Simulation summary

Pd2Ni (Immm); r2SCAN; density of states within about 0.2 eV of the Fermi level 1.148 states/eV per atom; mean Fermi velocity 3.055 10⁵ m/s; spin polarisation near the Fermi level -78.38 %; largest spin moment on one atom 1.054 μB
TiRuAgAl (I-4m2), (100) surface, 3.7 Å film; HSE06 (remark: doubtful); density of states within about 0.2 eV of the Fermi level 0.304 states/eV per atom
Pd5S2 (C2/c), (001) surface, 10.7 Å film; HSE06; density of states within about 0.2 eV of the Fermi level 0.260 states/eV per atom
Mg2LaPt2 (I4/mmm), (100) surface, 4.1 Å film; LDA (remark: doubtful); density of states within about 0.2 eV of the Fermi level 0.571 states/eV per atom
SrLa2P (R3m), (11-20) surface, 8.1 Å film; r2SCAN; density of states within about 0.2 eV of the Fermi level 1.281 states/eV per atom
TaNb2VN4 (P-6m2); EV93; density of states within about 0.2 eV of the Fermi level 0.130 states/eV per atom
RuCo2Ni2 (C2/m), (100) surface, 3.6 Å film; optPBE-vdW; density of states within about 0.2 eV of the Fermi level 1.548 states/eV per atom; spin polarisation near the Fermi level -51.73 %; largest spin moment on one atom 1.630 μB
LaNiO3 (C2/c), (010) surface, 10.9 Å film; PBEsol; density of states within about 0.2 eV of the Fermi level 0.360 states/eV per atom; spin polarisation near the Fermi level -18.66 %; largest spin moment on one atom 0.381 μB
Ti4VGa5 (P4/mmm); SG4; density of states within about 0.2 eV of the Fermi level 0.691 states/eV per atom
YSc2Te4 (C2/m); PBEsol; density of states within about 0.2 eV of the Fermi level 0.501 states/eV per atom; shear modulus (Hill average) 24.65 GPa; Young's modulus (Hill average) 62.71 GPa; Poisson's ratio (Hill average) 0.272; longitudinal speed of sound in a polycrystal 3.765 km/s; transverse speed of sound in a polycrystal 2.107 km/s
BaMgCuAs2 (I-4m2); mBEEF; density of states within about 0.2 eV of the Fermi level 0.495 states/eV per atom
CaLa2Zn (Immm); LDA; density of states within about 0.2 eV of the Fermi level 1.102 states/eV per atom; mean Fermi velocity 2.931 10⁵ m/s
VCr4Al (P4/mmm), (101) surface, 10.9 Å film; r2SCAN (remark: doubtful); density of states within about 0.2 eV of the Fermi level 0.631 states/eV per atom; spin polarisation near the Fermi level 9.36 %; largest spin moment on one atom 2.885 μB
ScCoCuIn (F-43m), (110) surface, 4.4 Å film; HSE06; density of states within about 0.2 eV of the Fermi level 0.323 states/eV per atom; spin polarisation near the Fermi level 36.11 %; largest spin moment on one atom 1.764 μB
Pd3Se4 (C2/m), (110) surface, 10.9 Å film; HSE06; density of states within about 0.2 eV of the Fermi level 0.268 states/eV per atom
PtNb2Te6 (C2/m), 2D form, 2 layers; rVV10; density of states within about 0.2 eV of the Fermi level 0.277 states/eV per atom
Ti8Nb (I4/mmm); r²SCAN+SOC; density of states within about 0.2 eV of the Fermi level 1.513 states/eV per atom
Zr3AuC (Cmcm); vdW-DF3-opt2; density of states within about 0.2 eV of the Fermi level 0.614 states/eV per atom
Y6MoSb2 (P-62m), (10-10) surface, 7.0 Å film; PBEsol; density of states within about 0.2 eV of the Fermi level 0.849 states/eV per atom
Sc5Ru4Rh (P4/mmm); HISS; density of states within about 0.2 eV of the Fermi level 0.437 states/eV per atom
NbV2Mo (P4/mmm); HSE06; density of states within about 0.2 eV of the Fermi level 1.119 states/eV per atom; mean Fermi velocity 4.728 10⁵ m/s
Ti5WZn2 (I4/mmm); BLYP; density of states within about 0.2 eV of the Fermi level 1.394 states/eV per atom
MoRh3Zn2 (P4/mmm), (110) surface, 6.0 Å film; HSE06; density of states within about 0.2 eV of the Fermi level 0.473 states/eV per atom
SrCaPdGa (Amm2); LDA; density of states within about 0.2 eV of the Fermi level 0.638 states/eV per atom; mean Fermi velocity 4.332 10⁵ m/s
BaAgCuSb2, (100) film, about 7 Å thick (on the ordered crystal's own axes), with Li for the outermost Cu; r2SCAN; density of states within about 0.2 eV of the Fermi level 0.389 states/eV per atom
Nb2WS6 (C2/m); LDA (remark: doubtful); density of states within about 0.2 eV of the Fermi level 0.332 states/eV per atom
NbNi3 (P63/mmc), (0001) surface, 6.4 Å film; r2SCAN; density of states within about 0.2 eV of the Fermi level 0.738 states/eV per atom
Y4Au5In (P4/mmm); PBEsol; density of states within about 0.2 eV of the Fermi level 0.600 states/eV per atom
Y2Cu2Ga (Cmmm); vdW-DF; density of states within about 0.2 eV of the Fermi level 0.697 states/eV per atom
La2Cu3Si (P63/mmc), (10-10) surface, 4.8 Å film; HSE06; density of states within about 0.2 eV of the Fermi level 0.719 states/eV per atom
LiRuO3 (R3c); PBEsol; density of states within about 0.2 eV of the Fermi level 0.584 states/eV per atom; shear modulus (Hill average) 89.73 GPa; Young's modulus (Hill average) 227.8 GPa; elastic constant C11 281.0 GPa; elastic constant C12 69.23 GPa; elastic constant C13 131.0 GPa
Ti2InN (R-3m), (11-20) surface, 4.6 Å film; HSE06; density of states within about 0.2 eV of the Fermi level 0.355 states/eV per atom